DFT results

beta-Si3N4 [P63/m], Pt on Si's site, charge -3, spin 1/2, about C1 symmetry, nucleus: Pt with 4 N at 2.00 to 2.28 Å and 1 Si at 2.30 Å, part of the defect and with the most spin by r2SCAN on HSE06 geometries (remark: transition-metal guests' couplings missed their lab check; the orbital term is left out, and may be large; in a test radical the isotropic part was over 25% off the all-electron value) → axial ¹⁹⁵Pt hyperfine coupling b (A∥ = a + 2b) 233 MHz
silicon (Si), Pt-F pair (Pt(Si)–Fᵢ), charge 0, spin 1/2, about Cs symmetry, nucleus: Pt with 4 Si at 2.25 to 2.35 Å, part of the defect and with the most spin by PBEsol on HSE06 geometries (remark: transition-metal guests' couplings missed their lab check; not a gapped ground state in this method; sensitive to the k-mesh; the orbital term is left out, and may be large) → axial ¹⁹⁵Pt hyperfine coupling b (A∥ = a + 2b) 157 MHz